First-principles data

formula	symmetry	case	method	calculated E_g [eV]
C4H5N3O5	P-1	-	HSE06+D3(BJ)	3.51
HgZn2Cd2STe4	No. 1	P1 chemical order, 67% hetero-pairs	WC	0.57